First-principles data

With r2SCAN, we obtain for Ir self-diffusion in bulk fcc Ir (remark: this method missed its lab check) a V_Ir formation energy of 1.67 eV and an E_f(Ir_i) of 9.38 eV.

With RPBE, we obtain for Ir self-diffusion along the coincidence interface of Ir(111) with N-terminated WC-type TaN(0001) (16:13 surface unit cells, twist angle 13.9°, in-plane strain in TaN of 2.7% and 2.7%) (remark: the same calculation in r2SCAN missed its lab check; an idealized interface) a V_Ir formation energy of 0.41 eV and an E_f(Ir_i) of 0.36 eV.